{"compound": "thermal ALD of Al3Ti on Al-terminated Al3Ti(110) from TiF4, then AlH3(N(CH3)3)", "system": "doses: 10 Pa for 2 s then 100 Pa for 10 s, with 5 s purges", "method": "a mean-field microkinetic model on optB88-vdW//rev-vdW-DF2 (worse than guessing on published processes)", "remark": "this model missed its lab check; some by-products' volatility is assumed; saturation is unsure, as dense layers rebuild the surface; the cycles deposit an excess of the co-reactant's metal, with solid AlF3 favoured; the co-reactant alone keeps depositing its own metal", "net areal density of Al atoms added per cycle at 100 °C [atoms/nm²]": 160000, "net areal density of Ti atoms added per cycle at 100 °C [atoms/nm²]": 0.034}
{"compound": "AlN", "space_group": "No. 186", "system": "In on Al's site at the perfect basal screw dislocation, Burgers vector 1/3⟨11-20⟩, line along ⟨11-20⟩, core structure: shuffle set, in the middle of a six-membered ring, one defect per 12.4 Å of line", "method": "dielectric-dependent r2SCAN hybrid on r2SCAN geometries", "remark": "the same calculation in r2SCAN missed its lab check in Si", "binding energy to the dislocation in charge state 0 (positive = attractive) [eV]": 1.09}